An In atom (bonded to 6 O; to 7 O without the defect; 2.51 Å from the defect) at an O vacancy (charge +2; the missing O was bonded to 4 In; nearest metals In at 1.8 Å, In at 2.3 Å, In at 2.5 Å, In at 2.8 Å and Ga at 3.5 Å) in amorphous ternary oxide containing indium and gallium in a mole ratio of 2 to 1 was studied in r2SCAN (remark: such values missed their lab check, which had only other elements; a learned potential made the glass; includes a lasting rearrangement of the glass), where its C_Q (e²qQ/h) of ¹¹⁵In equals 152 MHz and its electric field gradient asymmetry parameter equals 0.24.
An In atom (bonded to 5 O; 3.97 Å from the defect) at an O vacancy holding two H (charge 0; as two H on metals; the missing O was bonded to 3 In; nearest metals In at 1.8 Å, In at 2.3 Å, In at 2.4 Å, In at 3.1 Å and In at 3.3 Å) in amorphous ternary oxide containing indium and zinc in a mole ratio of 5 to 1 was studied in r2SCAN (remark: such values missed their lab check, which had only other elements; a learned potential made the glass), where its C_Q (e²qQ/h) of ¹¹⁵In equals -161 MHz and its electric field gradient asymmetry parameter equals 0.34.